Calculated properties

BeLiSb (space group F-43m)
functional: DFT-r2SCAN
maximum electron or hole effective mass over all directions: 0.42 mₑ

NaBiS2 (space group Fd-3m)
functional: DFT-r2SCAN
maximum electron or hole effective mass over all directions: 1.80 mₑ

Pt2GeSiSe2 (space group R3)
functional: r2SCAN+rVV10
maximum electron or hole effective mass over all directions: 0.50 mₑ

cubic LiSbZn
functional: DFT-r2SCAN
maximum electron or hole effective mass over all directions: 0.29 mₑ

GePtSe (space group Pca21)
functional: r2SCAN+rVV10
maximum electron or hole effective mass over all directions: 0.59 mₑ